DFT results

PBEsol gives the (010) surface of La3Co2Ni4 in C2/m (4.0 Å film) a DOS near E_F (about ±0.2 eV) of 1.099 states/eV per atom, a degree of spin polarisation around E_F of -57.03 % and a largest atomic spin magnetic moment of 1.197 μB. r²SCAN+SOC gives the Cd_Mg defect in MgY3O in R-3m, No. 166 (1 of 7 replaced) (remark: doubtful: it includes the strain energy of another functional's geometry) a substitutional energy of -0.71 eV. PBEsol predicts that Zr6N in P-31m, No. 162 has an E_f of -0.58 eV per atom. r²SCAN+SOC gives the (0001) facet of V4Mo in R-3m, No. 166 (8.7 Å thick film) a DOS near E_F (about ±0.2 eV) of 1.331 states/eV per atom.